Calculated properties

PBE run on cubic LiPtGa₂ intermetallic [Fm3̄m], Mg substituting for Ga, 1 of 16 replaced finished: DOS near EF (about ±0.4 eV) = 0.233 states/eV per atom
PW91 run on tetragonal Pt₅Au₃ intermetallic [I4/mmm], Ag substituting for Au (next to 4 Au and 8 Pt), 1 of 12 replaced finished: DOS near EF (about ±0.4 eV) = 0.911 states/eV per atom